First-principles data

Formula  Space group  Case  Method  Result
Ga4NAs3  Amm2, no. 38  -  DFT (LDA)  density of states within about 0.2 eV of the Fermi level 0.134 states/eV per atom
Hf2Mo  Cmcm, no. 63  +2% uniaxial strain along [010]  HSE12  density of states within about 0.2 eV of the Fermi level 0.708 states/eV per atom; energy relative to the unstrained cell 4.316 meV/atom; uniaxial stress, positive in tension 3.494 GPa
V4W  R-3m, no. 166  -  DFT-HSE06  density of states within about 0.2 eV of the Fermi level 1.130 states/eV per atom
Ta2Hf5  I4/mmm  -  rMS-RPBEl  density of states within about 0.2 eV of the Fermi level 1.420 states/eV per atom